DFT results

[r²SCAN + T-matrix and Boltzmann transport] wurtzite AlN [P63mc], C on N's site, neutral, 1 unpaired electron, 1e20 defects/cm³, averaged over directions (remark: this method missed its lab check; leaves out scattering by the defect's spin or reorientation): lattice thermal conductivity at 300 K with defect scattering from the mass difference only = 343 W/mK, lattice thermal conductivity at 300 K with defect scattering from force-constant changes only = 126 W/mK
[PBEsol (partly with r²SCAN force constants) + T-matrix and Boltzmann transport] zinc-blende GaAs [F-43m], Mg on Ga's site, charge -1, no free-carrier scattering, 1e20 defects/cm³ (remark: the same calculation in r2SCAN missed its lab check on dopants that give free carriers; the defect's scattering is probably a little low): lattice thermal conductivity at 300 K with defect scattering from force-constant changes only = 25.2 W/mK
[HSE06 (partly with r²SCAN force constants) + T-matrix and Boltzmann transport] zinc blende InP, Be on the In site, N_defect = 1e20 cm^-3, charge state -1, free-carrier scattering omitted (remark: the same calculation in r2SCAN missed its lab check on dopants that give free carriers; the defect's scattering is probably a little low): lattice thermal conductivity at 300 K with defect scattering from force-constant changes only = 48.7 W/mK
[PBEsol (partly with r²SCAN force constants) + T-matrix and Boltzmann transport] α-Ga2O3 [R-3c], Mg on Ga's site, charge -1, no free-carrier scattering, 1e20 defects/cm³, averaged over directions (remark: the same calculation in r2SCAN missed its lab check on dopants that give free carriers): lattice thermal conductivity at 300 K with defect scattering from the mass difference only = 14.9 W/mK
[r²SCAN + T-matrix and Boltzmann transport] beta-N4Si3, Sn on the Si site, neutral defects, 1 × 10²⁰ cm⁻³, directionally averaged (remark: this method missed its lab check; may not be converged in the phonon mesh; this method makes the pure crystal's conductivity far too high): lattice thermal conductivity at 300 K with a boundary scattering length of 20 nm = 17.0 W/mK, lattice thermal conductivity at 300 K with a boundary scattering length of 100 nm = 29.8 W/mK, lattice thermal conductivity at 300 K with a boundary scattering length of 1000 nm = 44.3 W/mK
[r²SCAN + T-matrix and Boltzmann transport] 4H-CSi, Pb on the C site, 4H structure, uncharged defect at the h site of the C sublattice, mean over all directions (remark: this method missed its lab check; rough, as it's largely extrapolated to long waves): phonon thermal conductivity at 300 K and a defect density of 1 × 10²¹ cm⁻³ = 31.9 W/mK
[HSE06 (partly with r²SCAN force constants) + T-matrix and Boltzmann transport] cubic diamond (C), substitutional Cl atom, net charge +2, 1 unpaired e⁻, 1E20 defects/cc, free-carrier scattering omitted (remark: the same calculation in r2SCAN missed its lab check on dopants that give free carriers; leaves out scattering by the defect's spin or reorientation; from a small supercell, whose images affect the defect strongly; the force constants are rough): lattice thermal conductivity at 300 K with a boundary scattering length of 20 nm = 61.2 W/mK, lattice thermal conductivity at 300 K with a boundary scattering length of 100 nm = 151 W/mK, lattice thermal conductivity at 300 K with a boundary scattering length of 1000 nm = 269 W/mK
[HSE06 (partly with r²SCAN force constants) + T-matrix and Boltzmann transport] zinc blende GeSi, Mg on the Ge site, ordered cell, defect charge -2, defect density 1e20 cm⁻³, scattering by free carriers not included (remark: the same calculation in r2SCAN missed its lab check on dopants that give free carriers; the change in the bonds probably reaches beyond the atoms calculated; the real, disordered material conducts heat much less well): lattice thermal conductivity at 300 K with a boundary scattering length of 20 nm = 7.96 W/mK, lattice thermal conductivity at 300 K with a boundary scattering length of 100 nm = 16.5 W/mK, lattice thermal conductivity at 300 K with a boundary scattering length of 1000 nm = 30.6 W/mK